The reaction Si-O + H2 → Si-H + H-O of one molecule with one Si-O bond in 7 at.% F-doped silica glass (SiOF) modeled as Si36F8O68 (site selected as typical, Si–O distance 1.62 Å, first shell of 4 O for the attacked Si and 2 Si for the leaving O, Si–O–Si = 142°) was studied in rev-vdW-DF2 on r²SCAN+rVV10 geometries (remark: not checked against measurements; the glass is a bond-switching model), where its initial-state energy (molecule next to the bond) referenced to the free gas and the bare glass equals -0.15 eV.